Simulation summary

Calculations on the point defect Au_Ni× in AuNiBi2 (P-3m1, #164) (vs. pure elements, 36 atoms/cell) with LDA (remark: doubtful: it includes the strain energy of another functional's geometry) yield a defect formation enthalpy ΔHf of -0.21 eV.

Calculations on a neutral Br vacancy in NbOBrI2 (C2) (30-atom cell, from the pure elements) with rVV10 yield a defect formation enthalpy ΔHf of 2.63 eV.

Calculations on the point defect Vac_C× (next to 4 Hf and 2 V) in VHf4TaC6 (P1, #1) (vs. pure elements, 36 atoms/cell) with HSE06 (remark: doubtful: it includes the strain energy of another functional's geometry) yield a defect formation enthalpy ΔHf of 0.02 eV.

With r²SCAN-L, we obtain for a neutral V vacancy (site 1 of 5) in V11Mo (Immm) (24-atom cell, Mo-rich) (remark: doubtful: it includes the strain energy of another functional's geometry) a defect formation enthalpy ΔHf of 2.70 eV.

With MACE-MPA-0 (machine-learned potential), we obtain for the point defect Tl_i× in Na2AgTlF6 (R3, #146) (vs. pure elements, 30 atoms/cell) a defect formation enthalpy ΔHf of -0.07 eV.

With vdW-DF3-opt2, we obtain for a neutral Ca vacancy (3-fold site) in Ca5SbP2 (I4/mcm) (32-atom cell, from the pure elements) (remark: doubtful: it includes the strain energy of another functional's geometry) a defect formation enthalpy ΔHf of 2.08 eV.

Calculations on a neutral S vacancy (3-fold site) in Ta4AlS8 (I-4m2) (26-atom cell, from the pure elements) with PBEsol yield a defect formation enthalpy ΔHf of 3.88 eV.

With LDA, we obtain for the point defect As_i× in TlMnAsI6 (P312, #149) (vs. pure elements, 27 atoms/cell) (remark: doubtful: it includes the strain energy of another functional's geometry) a defect formation enthalpy ΔHf of 0.76 eV.

With rev-vdW-DF2, we obtain for the point defect Pt_Ga× in BaPt2Ga2 (I4/mmm, #139) (vs. pure elements, 25 atoms/cell) (remark: doubtful: it includes the strain energy of another functional's geometry) a defect formation enthalpy ΔHf of 0.86 eV.

With r²SCAN+rVV10, we obtain for the point defect Ge_Te× (site 2 of 3) in Ge4SeTe3 (Cm, #8) (vs. pure elements, 32 atoms/cell) (remark: doubtful: it includes the strain energy of another functional's geometry) a defect formation enthalpy ΔHf of 1.23 eV.

With MACE-MPA-0 (machine-learned potential), we obtain for a neutral Pd-on-Si antisite in TiPd5Si (P4/mmm) (28-atom cell, from the pure elements) a defect formation enthalpy ΔHf of 3.10 eV.

With PBEsol, we obtain for a neutral Nb-on-Ti antisite (site 1 of 3) in NbTi5Si6 (Immm) (24-atom cell, from the pure elements) a defect formation enthalpy ΔHf of 0.38 eV.

With LDA, we obtain for the point defect V_S× (site 1 of 3) in Pb3SnS4 (Pmn2_1, #31) (vs. pure elements, 32 atoms/cell) (remark: doubtful: it includes the strain energy of another functional's geometry) a defect formation enthalpy ΔHf of 2.76 eV.

Calculations on the point defect V_La× in LaRuCoB2 (I-4m2, #119) (vs. pure elements, 25 atoms/cell) with rSCAN (remark: doubtful: it includes the strain energy of another functional's geometry) yield a defect formation enthalpy ΔHf of 4.00 eV.

With r2SCAN, we obtain for the point defect V_In× (next to 2 In and 10 Sn) in In3Sn5 (Pmmm, #47) (32-atom supercell, In-rich conditions) (remark: doubtful) a defect formation enthalpy ΔHf of 0.01 eV.

With MACE-MPA-0 (machine-learned potential), we obtain for a neutral B vacancy in Sc2Co6B (Fm-3m) (36-atom cell, from the pure elements) a defect formation enthalpy ΔHf of 2.06 eV.

Calculations on the point defect V_B× (site 2 of 2) in huntite-type LaFe3B4O12 (vs. pure elements, 40 atoms/cell) with LDA (remark: not the ground state; doubtful: it includes the strain energy of another functional's geometry) yield a defect formation enthalpy ΔHf of 6.94 eV.

Calculations on the point defect V_Ta× (next to 5 Ta and 3 W) in Ta3W2Mo (Pm, #6) (vs. pure elements, 36 atoms/cell) with MS0 (remark: doubtful: it includes the strain energy of another functional's geometry) yield a defect formation enthalpy ΔHf of 3.98 eV.

With SOGGA11, we obtain for neutral antisite Ti on the K sublattice (site 1 of 2) in potassium titanium tantalum oxide K3TiTa2O9 (P-3m1) (30-atom cell, from the pure elements) (remark: doubtful: it includes the strain energy of another functional's geometry) a defect formation enthalpy ΔHf of -4.72 eV.

With PET-MAD-S 1.6 (machine-learned potential), we obtain for the point defect V_Sc× in MgYSc2Cu4 (R-3m, #166) (vs. pure elements, 32 atoms/cell) a defect formation enthalpy ΔHf of 2.03 eV.

Calculations on the point defect Pd_Ge× in PdGeTe (P2_13, #198) (vs. pure elements, 24 atoms/cell) with HSE06 (remark: doubtful: it includes the strain energy of another functional's geometry) yield a defect formation enthalpy ΔHf of 0.87 eV.

With r2SCAN, we obtain for the point defect V_Ca× (site 1 of 3) in Ca5MgS6 (C2/m, #12) (vs. pure elements, 36 atoms/cell) a defect formation enthalpy ΔHf of 7.91 eV.

With r²SCAN+rVV10, we obtain for the point defect H_i× in La3MnGaS7 (P6_3, #173) (vs. pure elements, 24 atoms/cell) (remark: not the ground state) a defect formation enthalpy ΔHf of 1.81 eV.

Calculations on the point defect Kr_i× in MgY2Pd3Al4 (P-4m2, #115) (vs. pure elements, 30 atoms/cell) with rMS-RPBEl (remark: doubtful: it includes the strain energy of another functional's geometry) yield a defect formation enthalpy ΔHf of 5.99 eV.

Calculations on the point defect Y_In× in Y6RhIn2 (P-62m, #189) (vs. pure elements, 27 atoms/cell) with PBEsol yield a defect formation enthalpy ΔHf of 1.33 eV.

With PBEsol, we obtain for the point defect Ag_In× in Y3IrPtAgIn3 (P3, #143) (vs. pure elements, 27 atoms/cell) a defect formation enthalpy ΔHf of 0.67 eV.

With PBEsol, we obtain for the point defect V_Hf× (next to 6 N) in Hf2Nb4CN5 (P3m1, #156) (vs. pure elements, 48 atoms/cell) a defect formation enthalpy ΔHf of 2.85 eV.

Calculations on a neutral Se-on-S antisite (site 2 of 4) in Zn2SSe (Cm) (32-atom cell, from the pure elements) with r2SCAN yield a defect formation enthalpy ΔHf of 0.28 eV.

Calculations on a neutral Se vacancy (8-fold site) in CsCu4Se3 (P4/mmm) (32-atom cell, from the pure elements) with LDA (remark: doubtful: it includes the strain energy of another functional's geometry) yield a defect formation enthalpy ΔHf of 1.60 eV.

Calculations on the point defect Hf_Fe× in HfFe4Pd (F-43m, #216) (vs. pure elements, 24 atoms/cell) with MACE-MPA-0 (machine-learned potential) yield a defect formation enthalpy ΔHf of 0.83 eV.

With PBEsol, we obtain for the point defect V_Mo× (15-fold site) in Mo9NiSi6 (C2, #5) (vs. pure elements, 32 atoms/cell) a defect formation enthalpy ΔHf of 2.14 eV.

Calculations on the point defect Zn_Ni× in SrCaNiZn (R3m, #160) (vs. pure elements, 28 atoms/cell) with HSE06 (remark: doubtful: it includes the strain energy of another functional's geometry) yield a defect formation enthalpy ΔHf of 0.22 eV.